When CeCl6NaRb2 (space group No. 225) is calculated with r2SCAN+U, the dNN(Na–Cl) is 2.70 angstrom, the dNN(Ce–Cl) is 2.73 angstrom and the dNN(Rb–Cl) is 3.84 angstrom.